| Crystal | Symmetry | Theory | Result |
|---|---|---|---|
| triclinic In5SnSb3Te | #1 | the study of doping limits (r2SCAN, against HSE06's band edges) | E_CBM − E_pin for n-type doping -0.33 eV; p-type pinning energy relative to the VBM 0.27 eV; min(n-type doping limit below CBM, p-type doping limit above VBM) -0.33 eV |
| Pb5Zr2Ti3O15 | Pmm2 | the study of doping limits (r2SCAN, against HSE06's band edges) | E_CBM − E_pin for n-type doping 1.07 eV; p-type pinning energy relative to the VBM 0.80 eV |
| tetragonal MgCdSn2P4 | #82 | the study of doping limits (r2SCAN+rVV10, against HSE06's band edges) | E_CBM − E_pin for n-type doping 0.03 eV; p-type pinning energy relative to the VBM 0.51 eV; min(n-type doping limit below CBM, p-type doping limit above VBM) 0.03 eV |
| orthorhombic Cu2CdSnTe2Se2 | #42 | the study of doping limits (r2SCAN+rVV10, against HSE06's band edges) | E_CBM − E_pin for n-type doping 0.13 eV; p-type pinning energy relative to the VBM -0.10 eV |
| rhombohedral MgHgSeS | #160 | the study of doping limits (r2SCAN+rVV10, against HSE06's band edges) | E_CBM − E_pin for n-type doping -0.19 eV; p-type pinning energy relative to the VBM -0.37 eV |
| alpha-Ag3VO4 | - | the study of doping limits (r2SCAN, against HSE06's band edges) | E_CBM − E_pin for n-type doping 0.65 eV |
| Cu2BeSiTe4 | I-42m | the study of doping limits (r2SCAN, against HSE06's band edges) | E_CBM − E_pin for n-type doping 0.694 eV; p-type pinning energy relative to the VBM -0.25 eV |
| ilmenite-type ZnGeO3 | R-3 | the study of doping limits (r2SCAN, against HSE06's band edges) | E_CBM − E_pin for n-type doping 0.16 eV; p-type pinning energy relative to the VBM 1.80 eV |
| Ba5SrO6 | C2/m | the study of doping limits (r2SCAN, against HSE06's band edges) | E_CBM − E_pin for n-type doping -0.57 eV; p-type pinning energy relative to the VBM 0.31 eV; min(n-type doping limit below CBM, p-type doping limit above VBM) -0.57 eV |
| hexagonal Ca3Ir(CN)3 | #176 | the study of doping limits (r2SCAN, against HSE06's band edges) | E_CBM − E_pin for n-type doping 0.176 eV; p-type pinning energy relative to the VBM 1.06 eV |
| rhombohedral NaInS2 | #166 | the study of doping limits (r2SCAN+rVV10, against HSE06's band edges) | E_CBM − E_pin for n-type doping 0.14 eV; p-type pinning energy relative to the VBM 0.50 eV |
| α-Mg2GeO4 | - | the study of doping limits (r2SCAN, against HSE06's band edges) | E_CBM − E_pin for n-type doping 0.46 eV; p-type pinning energy relative to the VBM 1.70 eV |
| trigonal AgSbTeO6 | #163 | the study of doping limits (r2SCAN, against HSE06's band edges) | E_CBM − E_pin for n-type doping 0.06 eV; p-type pinning energy relative to the VBM 0.75 eV |
| monoclinic KLaSiS4 | #4 | the study of doping limits (r2SCAN, against HSE06's band edges) | E_CBM − E_pin for n-type doping 0.83 eV |
| orthorhombic RuGa2 | #70 | the study of doping limits (r2SCAN+rVV10, against HSE06's band edges) | E_CBM − E_pin for n-type doping 0.07 eV; p-type pinning energy relative to the VBM -1.13 eV |
| InAsSe | Pnma | the study of doping limits (r2SCAN+rVV10, against HSE06's band edges) | E_CBM − E_pin for n-type doping -0.09 eV; p-type pinning energy relative to the VBM -0.12 eV; min(n-type doping limit below CBM, p-type doping limit above VBM) -0.12 eV |
| CaHo2Te2Se2 | P2/m | the study of doping limits (r2SCAN+rVV10, against HSE06's band edges) | E_CBM − E_pin for n-type doping -0.36 eV; p-type pinning energy relative to the VBM 0.74 eV |
| triclinic CaSi7P10 | #1 | the study of doping limits (r2SCAN, against HSE06's band edges) | E_CBM − E_pin for n-type doping -0.09 eV |
| BeO | Fm-3m | the study of doping limits (r2SCAN, against HSE06's band edges) | E_CBM − E_pin for n-type doping 5.83 eV |
| kesterite Ag2ZnGeS4 | I-4 | the study of doping limits (r2SCAN+rVV10, against HSE06's band edges) | E_CBM − E_pin for n-type doping 0.638 eV; p-type pinning energy relative to the VBM 0.26 eV |
| rock-salt MgSe | Fm-3m | the study of doping limits (r2SCAN+rVV10, against HSE06's band edges) | E_CBM − E_pin for n-type doping -0.31 eV; p-type pinning energy relative to the VBM -0.15 eV; min(n-type doping limit below CBM, p-type doping limit above VBM) -0.31 eV |
| Ag2W2O7 | P-1 | the study of doping limits (r2SCAN, against HSE06's band edges) | E_CBM − E_pin for n-type doping 0.80 eV; p-type pinning energy relative to the VBM 0.52 eV |
| 8H-SiC | - | the study of doping limits (r2SCAN+rVV10, against HSE06's band edges) | E_CBM − E_pin for n-type doping -1.84 eV; p-type pinning energy relative to the VBM -0.67 eV; larger of the doping-limit offsets EC − E_lim(n) and E_lim(p) − EV -0.67 eV |
| rock-salt BaS | #225 | the study of doping limits (r2SCAN, against HSE06's band edges) | E_CBM − E_pin for n-type doping -1.53 eV; p-type pinning energy relative to the VBM -0.07 eV |
| huntite-type NdGa3(BO3)4 | - | the study of doping limits (r2SCAN, against HSE06's band edges) | E_CBM − E_pin for n-type doping 1.87 eV |
| rhombohedral Ag2Zn(CO3)2 | #148 | the study of doping limits (r2SCAN, against HSE06's band edges) | E_CBM − E_pin for n-type doping 1.19 eV; p-type pinning energy relative to the VBM 0.49 eV |
| hexagonal La3AgSnS7 | #173 | the study of doping limits (r2SCAN, against HSE06's band edges) | E_CBM − E_pin for n-type doping 1.08 eV |
| Sc2GeTe4 | C2/m | the study of doping limits (r2SCAN, against HSE06's band edges) | E_CBM − E_pin for n-type doping 0.68 eV; p-type pinning energy relative to the VBM 0.40 eV |
| Cu3TaTe2S2 | Cmm2 | the study of doping limits (r2SCAN, against HSE06's band edges) | E_CBM − E_pin for n-type doping 0.53 eV; p-type pinning energy relative to the VBM -0.20 eV; larger of the doping-limit offsets EC − E_lim(n) and E_lim(p) − EV 0.53 eV |
| gamma-AgI | - | the study of doping limits (r2SCAN+rVV10, against HSE06's band edges) | E_CBM − E_pin for n-type doping 1.36 eV; p-type pinning energy relative to the VBM -0.20 eV |
| wurtzstannite Cu2ZnGeS4 | - | the study of doping limits (r2SCAN+rVV10, against HSE06's band edges) | E_CBM − E_pin for n-type doping 0.95 eV; p-type pinning energy relative to the VBM 0.16 eV |
| Ag2GaAlTe4 | I-4 | the study of doping limits (r2SCAN+rVV10, against HSE06's band edges) | E_CBM − E_pin for n-type doping 0.779 eV; p-type pinning energy relative to the VBM -0.23 eV |